triclinic SSb$_{3}$Se$_{2}$ in P1, No. 1 | OFR2 (remark: doubtful: it includes the strain energy of another functional's geometry) | SbSe–SbS mixing energy (Imm2 endmembers as reference) 2.821 meV/atom
Co4PdNi in P3m1 | HSE06 (remark: doubtful: it includes the strain energy of another functional's geometry) | E$_{f}$ -0.06 eV/atom
tetragonal B$_{2}$Fe$_{2}$La$_{3}$N$_{3}$ in I4/mmm, No. 139 | r²SCAN | E$_{f}$ -1.01 eV/atom
monoclinic Li$_{3}$O$_{4}$Sb in P2/c, No. 13, substitutional S impurity at the O site (6-fold site), doped with 4.17% sulfur | DD-r²SCANH | calculated maximum gap around the Fermi energy 5.121 eV | calculated highest occupied to lowest unoccupied eigenvalue gap 5.121 eV
tetragonal V$_{8}$W in I4/mmm, No. 139, substitutional Nb impurity at the vanadium site (14-fold site), sublattice concentration 1/24 | HSE06 | density of states within about 0.4 eV of the Fermi energy 1.019 states/eV per atom
sphalerite (SZn), substitutional Ge impurity at the Zn site, sublattice concentration 1/16 | r²SCAN | unit-cell parameter a 5.431 Å | avg. dopant–NN distance (4 neighbors) 2.575 Å | ΔV$_{atom}$/V$_{atom}$ 2.339 %
monoclinic ordered Mg$_{0.75}$Zn$_{0.25}$O in Cm, No. 8, substitutional Li impurity at the Mg site (site 1 of 3), sublattice concentration 1/12 | r²SCAN+D3(BJ) (remark: doubtful: it includes the strain energy of another functional's geometry) | substitutional energy 3.94 eV
tetragonal Cr$_{5}$W$_{4}$ in I4/mmm, No. 139, (110) slab, 12.6 Å thick layer | HISS (remark: doubtful: it includes the strain energy of another functional's geometry) | surface energy γ 3.88 J/m²
cubic F$_{6}$GaY in Fm$\bar{3}$m, No. 225, (001) slab, 12.2 Å thick layer | SevenNet-l3i5 (machine-learned potential) | surface energy γ 0.67 J/m²
hexagonal Pt$_{3}$Sn in P6$_{3}$/mmc, No. 194, (0001) slab, 9.2 Å thick layer | r²SCAN | mean nearest-neighbor separation 2.807 Å | distance between the top and bottom atomic planes of the slab 7.124 Å | minimum atomic pair distance r$_{min}$ 2.799 Å
triclinic Au$_{4}$Mg$_{4}$Pd$_{5}$ in P$\bar{1}$, No. 2, substitutional In impurity at the Pd site (next to 3 Au, 5 Mg and 4 Pd), sublattice concentration 1/10 | LDA | density of states within about 0.4 eV of the Fermi energy 0.320 states/eV per atom
monoclinic MgNi$_{8}$Zr$_{3}$ in Cm, No. 8, neutral Zr vacancy defect (next to 3 Mg, 12 Ni and 1 Zr), 36-atom supercell | LDA | density of states within about 0.4 eV of the Fermi energy 0.823 states/eV per atom